Calculated properties

| crystal | symmetry | system | method | remark | shortest Ta–Al bond length at peak stress among bonds present in the unstrained crystal [Å] | longest Ta-Al distance at maximum stress among pairs that are neighbours in the undeformed lattice [Å] | d_min(Al–Al) at peak stress (neighbor pairs of the unstrained lattice) [Å] | largest separation of initially neighboring aluminum atoms at the highest stress reached [Å] |
|---|---|---|---|---|---|---|---|---|
| TaAl3 | I4/mmm | D022 structure, under a constant hydrostatic pressure of 4 GPa, in tension along [001], other stresses relaxed, stress and strain counted from the hydrostatic state | r2SCAN | past the first instability in r2SCAN | 2.63 | 3.22 | 2.63 | 3.22 |